DFT results

At the DFT (PBEsol) level, ordered Ge<sub>2.5</sub>Si<sub>0.5</sub>N<sub>4</sub> in F-43m, #216 shows a lowest optical-branch frequency at the BZ center (negative for an imaginary mode) of 144.8 cm^-1, a one-third of the trace of the high-frequency dielectric tensor of 6.629, an average lattice thermal conductivity at room temperature of 44.97 W m-1 K-1, a directionally averaged lattice thermal conductivity at room temperature without isotope scattering of 47.51 W m-1 K-1, a zero-frequency electronic refractive index (directional average) of 2.575 and a Δn (n<sub>e</sub> − n<sub>o</sub>) of 0.000.
According to r²SCAN+rVV10, Mo<sub>4</sub>S<sub>3</sub>SeTe<sub>4</sub> in P3m1, #156 has a volume per atom of 21.9 Å3/atom.
According to DFT (LDA), HfPdAgAl in F-43m, #216 (using the HfPdAgIn cell parameters) has a D(E) averaged from about 0.2 eV below to about 0.2 eV above E<sub>F</sub> of 0.439 states/eV per atom and an average electron speed at the Fermi level of 5.177 10⁵ m/s.
According to DFT (r2SCAN), Zr2InAl in P4/mmm (-0.5% biaxial strain in the (100) plane) has a cell parameter along the c axis of 8.662 angstrom, a crystallographic density D<sub>x</sub> of 6.592 g/cm3, a mean NN distance of 2.981 angstrom, a shortest Zr–neighbor distance in the first coordination shell of 2.956 angstrom, a d<sub>max</sub> from Zr to its first coordination shell of 3.181 angstrom and an ε<sub>⊥</sub> (normal to the (100) plane) of 0.334 %.